According to WC, a (110)-oriented surface of Ta2WMo in P4/mmm, No. 123 (d_slab = 4.5 Å) (remark: doubtful: it includes the strain energy of another functional's geometry) has a surface energy per unit area of 3.23 J/m2.
At the r²SCAN level, the neutral gallium vacancy in La8AgGa2 in P-1, No. 2 (33-atom cell, chemical potentials of the pure elements) shows a formation energy E_f of 1.83 eV.
According to optB86b-vdW, arsenic at the silicon position in CaRhSi in P4/nmm, No. 129 (on 1 of 8 sublattice sites) (remark: doubtful: it includes the strain energy of another functional's geometry) has a substitution energy of -0.06 eV.
According to r²SCAN, the neutral cadmium vacancy (site 4 of 4) in Cd4Hg2S3Se3 in Pmm2, No. 25 (periodic cell with 24 atoms) has a mean radial shift ⟨Δr⟩ of the defect's first neighbours (negative if inward) of -0.049 Å and a max. displacement of host atoms of 0.196 Å.
At the r²SCAN level, bismuth at the tellurium position in 1T-niobium ditelluride (x_Bi = 12.5%) shows a density of electronic states g(E) within roughly 0.4 eV on either side of the Fermi level of 0.616 states/eV per atom.
According to r²SCAN, HgAl2S4 in I-4 has a unit-cell edge length a of 5.580 Å and a unit-cell parameter c of 10.23 Å. When it is measured, a = 5.477 Å (tetragonal, chalcopyrite type).
According to HSE06, a (100)-oriented surface of LaAgZn2 in Pnma, No. 62 (d_slab = 10.5 Å) has a vacuum work function of 3.14 eV.
According to LDA, the neutral silicon vacancy (next to 6 Au and 3 Y) in YAuSi in P31m, No. 157 (periodic cell with 27 atoms) has a density of electronic states g(E) within roughly 0.4 eV on either side of the Fermi level of 0.316 states/eV per atom.
According to LDA, CsRbIn2O2 in Cm, No. 8 has a bulk modulus B_0 of 29 GPa.
According to PBEsol+DMFT, Ti2PtAl3 in P63/mmc, No. 194 has a largest long-lived d-shell local moment in the paramagnetic state of 0.423 μB, a max. d-shell μ_inst of 1.683 μB and an effective mass enhancement of 1.332.
At the HISS level, a (110)-oriented surface of Ti3Se4 in C2/m, No. 12 (d_slab = 10.0 Å) (remark: doubtful: it includes the strain energy of another functional's geometry) shows a surface energy per unit area of 0.58 J/m2.
At the PET-MAD-S 1.6 (machine-learned potential) level, In3Ga2Te5 in I4/mmm, No. 139 shows a mean atomic volume of 28.3 A^3/atom.
At the GGA-PBEsol level, the (001) surface of ErSnGe in Cmcm (4.0 Å film) shows a density of electronic states g(E) within roughly 0.2 eV on either side of the Fermi level of 2.550 states/eV per atom, a spin polarization near E_F of -87.99 % and a max. atomic spin moment m_s of 2.476 μB.
According to r2SCAN+SOC, a (100)-oriented surface of SrMgAg in P4/nmm, No. 129 (d_slab = 4.5 Å) has a density of electronic states g(E) within roughly 0.2 eV on either side of the Fermi level of 0.585 states/eV per atom.
At the WC level, a neutral zirconium-on-tantalum antisite in HfZrTa2Ge2 in I4mm, No. 107 (periodic cell with 30 atoms) shows a density of electronic states g(E) within roughly 0.4 eV on either side of the Fermi level of 0.534 states/eV per atom.
At the LDA level, a neutral hafnium-on-titanium antisite (site 1 of 4) in HfZrTi4N6 in P3m1, No. 156 (periodic cell with 48 atoms) shows a density of electronic states g(E) within roughly 0.4 eV on either side of the Fermi level of 0.391 states/eV per atom.